{"formula": "Pd6Ga8Al", "sg": "R-3", "case": "(10-11) surface, 11.7 Å film", "xc": "r2SCAN+SOC", "DOS near E_F (about ±0.2 eV) [states/eV per atom]": 0.316}
{"formula": "CaSn₄Se₆(0 1 0) slab", "sg": "Cmm2, No. 35", "case": "slab thickness = 8.8 Å", "xc": "hybrid DFT (HSE06)", "electron work function [eV]": 5.2}
{"formula": "Ga₂AlAs₃(10-10) slab", "sg": "P31m, No. 157", "case": "slab thickness = 18.0 Å", "xc": "DFT (LDA)", "remark": "doubtful: it includes the strain energy of another functional's geometry", "surface energy [J/m^2]": 0.8}
{"formula": "ScSeS", "sg": "P21", "case": "(100) surface, 11.0 Å film", "xc": "r2SCAN+D3(BJ)-ATM", "remark": "doubtful: the cell's symmetry or starting geometry may have kept it from a lower structure", "DOS near E_F (about ±0.2 eV) [states/eV per atom]": 0.067}
{"formula": "ordered W₀.₇₅Mo₀.₂₅Si₂", "sg": "Cmmm, No. 65", "case": "neutral O interstitial defect, 24-atom host supercell", "xc": "DFT (r2SCAN)", "DOS near E_F (about ±0.4 eV) [states/eV per atom]": 0.141}
{"formula": "ullmannite-type IrSbS", "case": "S-site F, sublattice concentration 1/8", "xc": "DFT (r2SCAN)", "energy of substitution [eV]": 0.1}
{"formula": "TaIrCu₄", "sg": "F-43m, No. 216", "xc": "hybrid DFT (HSE06)", "formation energy from the elements [eV atom⁻¹]": -0.1}
{"formula": "TiCo2Si", "case": "(110) film, about 8 Å thick, with Fe for the outermost Co", "xc": "DFT-PBEsol", "mean nearest-neighbour (NN) spacing [Å]": 2.368, "height difference Δz between the highest and lowest atoms [Å]": 6.182, "nearest-neighbour distance from a substitution site to the rest of the slab [Å]": 2.270}
{"formula": "α-NaHg", "xc": "DFT-PBEsol", "calculated VBM–CBM gap [eV]": 0.0}
{"formula": "Pb6S5Te", "sg": "P2/m", "xc": "DFT (r2SCAN)", "calculated largest gap near E_F [eV]": 0.534, "calculated energy separation between the highest filled and lowest empty states [eV]": 0.534}
{"formula": "Pd₃In₂Sb(1 1 0) slab", "sg": "Cmcm, No. 63", "case": "slab thickness = 12.2 Å", "xc": "DFT-PBEsol", "electron work function [eV]": 4.5}
{"formula": "KBa₂BiO", "sg": "P2/m, No. 10", "case": "O-site S, sublattice concentration 1/6", "xc": "hybrid DFT (HSE06)", "energy of substitution [eV]": 1.3}
{"formula": "Ta₈Zn", "case": "thin (110)-oriented layer, ~14 Å thick, outermost Ta replaced by Nb", "xc": "PBEsol+DMFT", "calculated VBM–CBM gap [eV]": 0.0}
{"formula": "Zr₆Ru₅Pd(0 0 1) slab", "sg": "Immm, No. 71", "case": "slab thickness = 6.9 Å", "xc": "DFT (r2SCAN)", "mean nearest-neighbour (NN) spacing [Å]": 2.760, "geometric slab thickness excluding atomic radii [Å]": 4.733, "shortest nearest-neighbor distance [Å]": 2.691}
{"formula": "Ir₂Rh", "sg": "I4/mmm, No. 139", "xc": "EV93", "DOS near E_F (about ±0.2 eV) [states/eV per atom]": 1.023, "average electron speed at the Fermi level [10⁵ m/s]": 6.008}
{"formula": "Cd₂HgTe₃", "sg": "C2, No. 5", "case": "neutral antisite Hg on the Te sublattice (3-fold site), 24-atom supercell, referenced to the pure elements", "xc": "r2SCAN+SOC", "remark": "doubtful: it includes the strain energy of another functional's geometry", "formation energy [eV]": 1.6}
{"formula": "Pd₅Ag₂Au", "sg": "Cmmm, No. 65", "xc": "hybrid DFT (HSE06)", "calculated VBM–CBM gap [eV]": 0.0}
{"formula": "Mg2Sn2GeO8", "sg": "C2/m", "xc": "DFT (r2SCAN)", "calculated direct band gap [eV]": 3.127}
{"formula": "BaIrO3", "sg": "C2/c", "xc": "vdW-DF2", "DOS near E_F (about ±0.4 eV) [states/eV per atom]": 0.611}
{"formula": "Ba₄BiSe₂", "sg": "I4₁/amd, No. 141", "xc": "TM", "DOS near E_F (about ±0.4 eV) [states/eV per atom]": 0.663}
{"formula": "Pt₃S₂Se₂Te₂", "sg": "C2/m, No. 12", "xc": "DFT (r2SCAN)", "DOS near E_F (about ±0.2 eV) [states/eV per atom]": 0.207}
{"formula": "SrZnB₂O₅", "sg": "C2, No. 5", "case": "neutral Ar interstitial defect, 27-atom supercell, referenced to the pure elements", "xc": "DFT (r2SCAN)", "formation energy [eV]": 2.9}
{"formula": "HgSnS", "sg": "P3m1", "xc": "OFR2", "remark": "doubtful: the gap is so narrow that the bands may be inverted", "electron effective mass [m_0]": 0.25}
{"formula": "In₆NP₃As₂", "sg": "Pm, No. 6", "case": "In-site Ge (site 2 of 6), sublattice concentration 1/12", "xc": "DFT-PBEsol", "energy of substitution [eV]": 0.3}